DFT results

## sodium magnesium aluminum selenide (NaMg$_{2}$AlSe$_{4}$) [I$\bar{4}$2m]
r²SCAN results
remark: doubtful
reciprocal of the direction-averaged inverse hole effective mass: 1.645 m_e

## Zr2TiTe6 [R-3]
rVV10 results
N(E) within ~0.2 eV of E$_{F}$: 0.438 states/eV per atom
G$_{VRH}$: 18.73 GPa
E$_{Hill}$: 46.80 GPa
elastic constant C$_{11}$: 69.95 GPa
elastic constant C$_{12}$: 17.94 GPa
elastic constant C$_{13}$: 16.70 GPa